Simulation summary

- monoclinic LaGa3 (space group No. 12), (001) face, 13.9 Å slab: r²SCAN+D4 vacuum work function 3.88 eV
- tetragonal MgCu2Zn4 (space group No. 139), (100) face, 9.5 Å slab: LDA (remark: doubtful) vacuum work function 3.84 eV
- WP2 (space group C2/m), (010) surface, 6.3 Å film: r2SCAN vacuum work function 4.86 eV
- monoclinic VMo2 (space group No. 11), (001) face, 14.9 Å slab: HSE06 vacuum work function 4.07 eV
- cubic Mg2Rh6C (space group No. 225), (111) face, 18.1 Å slab: vdW-DF2 vacuum work function 5.01 eV
- trigonal PdPtSb2 (space group No. 164), (10-10) face, 7.1 Å slab: HSE06 vacuum work function 4.75 eV
- Ta4W3Mo4 (space group C2/m), (110) surface, 8.9 Å film: r2SCAN vacuum work function 4.51 eV
- tetragonal Ir3CuZn4 (space group No. 139), (100) face, 4.2 Å slab: HSE06 vacuum work function 4.63 eV
- Au4Cu2Zn3, (001) film, about 12 Å thick (on the ordered crystal's own axes), with Cd for the outermost Au: PBEsol vacuum work function 4.21 eV
- orthorhombic TiSe (space group No. 62), (110) face, 9.0 Å slab: rev-vdW-DF2 vacuum work function 4.27 eV
- orthorhombic CuSbTe (space group No. 62), (010) face, 8.6 Å slab: LDA vacuum work function 4.89 eV
- orthorhombic Ti3Al (space group No. 59), (001) face, 10.1 Å slab: BLYP vacuum work function 2.54 eV